First-principles data

r²SCAN+rVV10 gives B2 BaTe a distance to the next valence band of 1.90 eV.

r²SCAN gives La6C2NSe3 (C2/m) a resistivity times mean free path along worst axis of 42.6 ×10⁻¹⁶ Ω m².

r²SCAN gives Zr6RhIn2 (P-62m) a colour CIELAB (L*) of 77, a colour CIELAB (a*) of 0.00, a colour CIELAB (b*) of 1 and a colour CIELAB (C*) of 1.

r²SCAN gives Nb3V3Ir2 (Pmm2) a unscreened plasma energy of free electrons of 3.92 eV, a least unscreened plasma energy over polarisations of 3.77 eV, a lowest plasmon of 16.36 eV, a plasmonic quality −ε1/ε2 at 633 nm of 0.14, a sunlight absorbed by an opaque piece of 34 % and a daylight through a 10 nm film of 11 %.

r²SCAN+rVV10 shifted to the HSE06 gap predicts that CoFeSe2 (P-4m2) has a calculated onset above band gap of 0.29 eV, an onset of direct absorption at 10 per μm of 2.06 eV, a direct absorption at 589 nm of 13 per μm and an efficiency of an ideal solar cell 0.5 μm thick by direct absorption of 20.3 %.

r²SCAN + SOC predicts that stannite-type CuZn2GaS4 has a valence spin splitting of 0.00 meV and a conduction spin splitting of 0.00 meV.

r²SCAN gives TiPd14In (P4/mmm) a colour CIELAB (L*) of 86, a colour CIELAB (a*) of 0.00, a colour CIELAB (b*) of 3 and a colour CIELAB (C*) of 3.

r²SCAN gives Hf3Al2N (P4132) a mean Bader basin volume (Hf) of 15.7 Å³, a mean Bader basin volume (Al) of 18.9 Å³ and a mean Bader basin volume (N) of 12.0 Å³.